AlHMe2 adsorbed on bare W(110) (coverage 0.88 per nm², intact) was studied in rev-vdW-DF2 (remark: the same calculation in r2SCAN+rVV10 missed its lab check; counts from the monomer, though the vapour can be largely dimers; at best metastable, as a reacted form is lower in r2SCAN+rVV10), where its E_ads (negative for stable adsorption) equals -2.72 eV. RuCp2 adsorbed on bare monoclinic HfO2(001) (coverage 0.95 per nm², intact) was studied in RPA@PBEsol//r2SCAN+rVV10 (remark: not checked against measurements; the surface is metastable, as it has a lower form; a bond of the surface opens), where its E_ads (negative for stable adsorption) equals -1.15 eV. SiH₂Br₂ on α-cristobalite SiO₂(101) with 4.9 single silanols per nm² (coverage 0.61 per nm², intact) was studied in RPBE-D3//r2SCAN+rVV10 (remark: the same calculation in r2SCAN+rVV10 missed its lab check), where its E_ads (negative for stable adsorption) equals -0.43 eV. HCl on pristine cubic (bixbyite) In₂O₃(111) (coverage 0.56 per nm², intact) was studied in r2SCAN+rVV10 (remark: not checked against measurements; at best metastable, as a reacted form is lower in r2SCAN+rVV10), where its E_ads (negative for stable adsorption) equals -0.40 eV.